DFT results

r2SCAN+rVV10 run on chlorinated m-HfO₂(1̄11) (2.3 terminal Cl/nm², 6.9 bridging Cl/nm²), reaction Mo(CO)6 → Mo(CO)5* + CO, 1.31 nm² cell (remark: includes the strain of a crowded layer) finished: dTS(Mo–Cl) of the bond formed in the reaction = 3.12 Å, dTS(Mo–C) of the bond cleaved in the reaction = 3.08 Å, lower bound on ν_imag of the transition state = 97 1/cm, zero-point vibrational energy (ZPVE) correction to the transition-state energy vs separated reactants = -0.04 eV
transition-state theory on optB88-vdW//r2SCAN+rVV10 run on bare TiN(100), reaction [C6H6N]* + TiI4 → I* + [C6H6N]TiI3* at a full inhibitor layer of aniline (bound by aniline → C6H6N* + ½ H2; 4.5 per nm²), less one molecule per cell,, 1.78 nm² cell, gas at 10 Pa (remark: not checked against measurements; a product has no bond to the surface, and might desorb; other bonds change too; the product can fall back, so it assumes a further step that takes 1 s; with estimated vibrations) finished: log10 of net reaction events per site per second at 250 °C, disregarding competing reactions = -6.3, log10 of net reaction events per site per second at 400 °C, disregarding competing reactions = -8.0, log10 of net reaction events per site per second at 550 °C, disregarding competing reactions = -9.0
ωB97M-V//r2SCAN+rVV10 run on methylated amorphous SiO₂ with 2.8 × 10¹⁴ Si-CH₃/cm² and 1.4 × 10¹⁴ OH/cm² (SiOCH model), Co(CO)3(NO) adsorbed on a full inhibitor layer of (dimethylamino)trimethylsilane (bound by SiMe3(NMe2) + H* → SiC3H9* + C2H7N; 0.7 per nm²), 1.45 nm² cell (remark: not checked against measurements; its electronic state is in doubt; one patch of a glass that a learned potential made; the slab may have a lower form) finished: ΔE_ads for the molecularly adsorbed state (negative = stable) = -0.58 eV
r2SCAN+rVV10 run on clean ruthenium (0001) surface, reaction [C6H6N]* + Hf(MeCp)2Me2 → Me* + [C6H6N]Hf(MeCp)2Me* (Hf(MeCp)2Me2 = dimethylbis(methylcyclopentadienyl)hafnium) at a full inhibitor layer of aniline (bound by aniline → C6H6N* + ½ H2; 1.9 per nm²), 1.57 nm² cell (remark: not checked against measurements) finished: ΔE, separated reactants → adsorbed products = -1.61 eV
transition-state theory on optB88-vdW//r2SCAN+rVV10 run on clean tungsten (110) surface, reaction MoCl5 → MoCl5* (between the inhibitors) at a full inhibitor layer of butanethiol (bound by BuSH → C4H9S* + ½ H2; 6.1 per nm²), less one molecule per cell,, 1.48 nm² cell, gas at 10 Pa (remark: not checked against measurements; from a constrained structure, not a true saddle; the adsorbed precursor is ionized, so this holds only at about one per cell; the inhibitors move aside, over an unknown barrier; the reference layer relaxed to a lower form; the top may be a constrained point on the way into the layer; with estimated vibrations) finished: log10 of net reaction events per site per second at 250 °C, disregarding competing reactions = 4.1, log10 of net reaction events per site per second at 400 °C, disregarding competing reactions = 4.1, log10 of net reaction events per site per second at 550 °C, disregarding competing reactions = 4.0